Computed values

Within r²SCAN, tetragonal strontium tin ruthenium oxide (Sr4SnRuO8) (P4/mmm) is found to have an imaginary dielectric function ε_2 (interband only) at 3 eV of 1.4 and an imaginary dielectric function ε_2 (interband only) at 5 eV of 1.4. Within HSE06, monoclinic cobalt chromium oxide (Co5Cr3O16) (Cm) is found to have a computed band gap E_g of 0.48 eV. Within r²SCAN, orthorhombic Ti-Ir compound Ti3Ir5 (Cmmm) is found to have a volume-normalised absorption cross-section of a small spherical particle in water over 400–700 nm of 6.8 μm²/μm³ and a volume-normalised absorption cross-section of a small spherical particle in water over 700–1350 nm of 3.0 μm²/μm³. Within r²SCAN+rVV10, monoclinic Y6Bi3SbAs2 (C2/m) is found to have a density of states at the Fermi energy including spin-orbit interaction of 0.15 per eV per atom.